First-principles data

| Formula | Space group | System | Method | Remark | Result |
|---|---|---|---|---|---|
| gas-phase formation of GeCl(NH2)3 and HCl from GeCl2(NH2)2 and NH3 by protonolysis | - | - | transition-state theory with Eckart tunneling on PW6B95-D3(BJ)//ωB97X-D3(BJ) | the same calculation in ωB97M-V missed its lab check on rates | log10 of the rate constant in cm³ molecule⁻¹ s⁻¹ (100 °C, high-pressure limit) -18.2; log10 of the rate constant in cm³ molecule⁻¹ s⁻¹ (200 °C, high-pressure limit) -17.3; log10 of the rate constant in cm³ molecule⁻¹ s⁻¹ (300 °C, high-pressure limit) -16.7; log10 of the rate constant in cm³ molecule⁻¹ s⁻¹ (400 °C, high-pressure limit) -16.2 |
| α-cristobalite SiO2(101) with 4.9 single silanols per nm² | - | band of the rock of CH3 bonded to N (mixed with the antisymmetric deformation of CH3 bonded to N; the highest in wavenumber of 3 such; 3 modes per cell) at the reacting site after the step La-O-H* + Hf(NMe2)4 → La-O-Hf(NMe2)3* + HNMe2 (earlier: LaCp3 binds at O-H and loses Cp as CpH, then H2O replaces the grafted group's Cp with OH, releasing CpH (twice)), 1.6 nm² cell | rev-vdW-DF2 | not checked against measurements; other bonds also changed, which the equation doesn't show; the product may have lower forms | infrared intensity (per cell, field normal to the surface) 7.3 km/mol |
| diamond cubic Si | Fd-3m | substitutional O, spin-polarized, total moment 0 μB at charge state 0 and 1 μB at charge state -1 | HSE06 | it has rearranged away from the named sites; such values missed their lab check | emission width at 0 K (hole capture at charge -1) 0.10 eV |
| InGaZnO4 (amorphous) | - | O atom (bonded to 1 Ga and 3 Zn; 3.83 Å from the defect) at an O vacancy holding one H (charge -1; as H on metal; the missing O was bonded to 2 In, 1 Ga and 1 Zn; nearest metals In at 1.8 Å, Zn at 1.9 Å, Ga at 2.3 Å, In at 2.6 Å and Zn at 3.0 Å) | LAK on r²SCAN geometries | such values missed their lab check; a learned potential made the glass; it may ionize in a larger cell; metals trap two of the electrons, and in HSE06 such forms are almost never as stable as charge +1 | quadrupole coupling C_Q of ¹⁷O 4.72 MHz |
| splitting of CH3OH* into CH3* and OH* on the (111) face of rhodium with preadsorbed oxygen at 11.9 × 10¹⁴ cm⁻² | - | surface cell area 1.01 nm² | r²SCAN+rVV10//rev-vdW-DF2 | the same calculation in rev-vdW-DF2 missed its lab check on clean surfaces' barriers; the slab's lower magnetic state isn't used | activation barrier from the adsorbed reactant 2.60 eV; reverse activation barrier from the separately adsorbed products 1.68 eV; energy of the transition state relative to the gas-phase reactant 1.57 eV; energy of the transition state less that on the clean surface, both relative to the gas 0.47 eV |
| near-interface C_O plus H in an a-Al2O3/a-InGaZnO4 stack | - | depth in a-InGaZnO4 = 1.2 Å, relative to interface 1 | HSE06 | one site in one model; one charge is only metastable; the glass itself may hold the carrier; the passivant doesn't stay bonded at the defect; includes a wider rearrangement of the stack; this method missed its lab check | transition level above valence band of amorphous InGaZnO4 (+3/+2) 3.38 eV |
| 4H-SiC | P63mc | As on Si's site next to Si on C's site, 4H polytype, charge 0, spin 1/2, on the hexagonal site of C and the quasi-cubic site of Si, about Cs symmetry, nucleus: Si with 4 C at 1.86 to 1.89 Å, 2.81 Å from the atom with the most spin, mean of 2 alike | PBEsol on HSE06 geometries | this charge is never the stable one | net spin on the atom (in its Voronoi cell) 0.020 electrons |
| tetragonal IrO2 | P4_2/mnm | vanadium diffusion via vacancies, substituting for Ir, as a complex with a vacant Ir site | RPBE on r²SCAN geometries | not checked against measurements; activation energies built on it missed their lab check | migration barrier (in all three dimensions) 4.44 eV; top of the highest hop in which the guest moves (above the lowest guest-vacancy pair) 3.16 eV |
| heavily cadmium-doped germanium (Fd-3m, 3.12% of sites substituted, 1.4×10²¹ cm⁻³) | - | neutral dopants in a periodic supercell, undoped r2SCAN lattice parameters, without SOC, CBM taken at L | HSE06 on r²SCAN geometries | not checked against measurements | shift on doping of the lowest level into which the conduction band edge splits 0.062 eV; spectral weight of the lowest level into which the conduction band edge splits 71 %; shift on doping of the second-lowest level into which the conduction band edge splits 0.454 eV; spectral weight of the second-lowest level into which the conduction band edge splits 15 % |
| silicon diffusion along the Σ9 (114)[1-10] symmetric tilt grain boundary in bcc Mo | - | - | PBEsol | the same calculation in r2SCAN missed its lab check | migration barrier of the pair of substitutional Si and a vacancy on Mo sites (along [1-10]) 1.24 eV; migration barrier of the pair of substitutional Si and a vacancy on Mo sites (along [22-1]) 2.32 eV; migration barrier of the Si interstitial or interstitialcy (along [1-10]) 1.17 eV |
| amorphous HfO2 surface at a coverage of 6.7 F atoms per nm² | - | surface Hf atom (bonded to 2 O and 5 F; 1.9 Å below the adsorbate-free surface's top heavy atom) beside intact adsorbed HfCl4, 0.84 nm⁻² coverage | r²SCAN ΔSCF on r²SCAN+rVV10 geometries | its lab check passed, but had no case like this; one small patch, and a learned potential made the glass; the surface is metastable, as it has a lower form; its calibration, in a metal, may not carry over; a bond of the surface opens; less sure for a transition metal in a compound | core-level Hf 4f7/2 binding energy (from the vacuum level of the adsorbate-free surface, calibrated to one measured line) 23.51 eV |
| interstitial C near the SiO2/4H-SiC interfaces on both polar faces (model 3) | - | 4.8 Å deep in amorphous SiO2, counted from interface 1 (Si face (0001) of 4H-SiC), coordinated by 1 O and 1 Si at charge +2, by 1 O and 2 Si at charge -2 | HSE06 | one site in one model; its depth differs with its charge | net spin moment (charge state +1) 1 μB; length of the C atom's shortest bond, to O (charge state +1) 1.164 Å; intrinsic atomic orbital (IAO) charge of the C atom (charge state +1) -0.03 e; largest Hirshfeld spin of one atom, on O (charge state +1) 0.39 μB |
| aqueous Si–N cleavage in a silicon nitride cluster model (ring SiF2NH(SiH2NH), site SiF2-NH, etchant H3PO4) | - | microsolvated by 3 extra waters, 1 mol/L etchant, associative route | ωB97M-V/SMD//B3LYP-D4 | this method missed its lab check | Gibbs energy of the reactant complex relative to the separated reactants (25 °C) 30.3 kJ/mol; Gibbs energy of the first intermediate relative to the separated reactants (adduct, 25 °C) 25.1 kJ/mol; Gibbs energy of the second transition state relative to the separated reactants (2 H transfers, 25 °C) 33.1 kJ/mol; Gibbs energy of the second intermediate relative to the separated reactants (adduct, 25 °C) -58.4 kJ/mol; Gibbs energy of the third transition state relative to the separated reactants (H transfer, 25 °C) -34.9 kJ/mol; Gibbs energy of the third intermediate relative to the separated reactants (adduct, 25 °C) -35.2 kJ/mol |
| β-Si3N4(0001) with 6.0 NH2 and 6.0 NH per nm² | - | band of the umbrella of CH3 bonded to C (2 modes per cell) at the reacting site after the step Ru(dmbd)(CO)3 → Ru(dmbd)(CO)2* + CO (dmbd = 2,3-dimethylbutadiene), 1.5 nm² cell | r²SCAN+rVV10 | such values missed their lab check in r2SCAN+rVV10; the product may have lower forms | harmonic wavenumber (intensity-weighted mean) 1391 cm-1 |
| gas-phase formation of Ti(OH)2F2 and HF from Ti(OH)F3 and H2O by protonolysis | - | - | CCSD(T)//ωB97X-D3(BJ) | the same calculation in ωB97M-V missed its lab check on activation energies; the saddle lies below the separated products; its basis overbinds saddles with such heavy atoms, so the barrier is probably too low | activation enthalpy at 298 K (from separated reactants, singlet path) 27.8 kJ/mol |
| amorphous GeO2 | - | one H2 molecule | transition-state theory on r²SCAN+rVV10 | not checked against measurements; a learned potential made the glass; uncertain by an order of magnitude or more; a real film may be far more permeable; in some cells one of the path's saddles is unconfirmed, so the barrier may be too low, or the top is approximate, as no saddle converged | log10 of the permeability in mol/(m s Pa) (dilute gas, 25 °C, median over 5 cells) -18.2; log10 of the permeability in mol/(m s Pa) (dilute gas, 200 °C, median over 5 cells) -16.4; log10 of the permeability in mol/(m s Pa) (dilute gas, 400 °C, median over 5 cells) -15.4 |